Task: estimate the r2SCAN meta-GGA result for Fe2SiP in Pmc21.
Answer: ρλ figure of merit along the worst transport axis 108 ×10⁻¹⁶ Ω m²

Task: estimate the r2SCAN meta-GGA result for Y3O3Se in R-3.
Answer: single-crystal elastic constant C15 1.0 GPa

Q: What does r2SCAN meta-GGA give for Sc5Pt4Sn in P4/mmm?
A: The reflectance at 450 nm is 36 %, the reflectance at 550 nm is 47 %, the reflectance at 633 nm is 59 % and the reflectance at 650 nm is 60 %.

Q: What does r2SCAN meta-GGA give for MgZr2Co2 in Immm?
A: The N(EF) is 0.57 per eV per atom.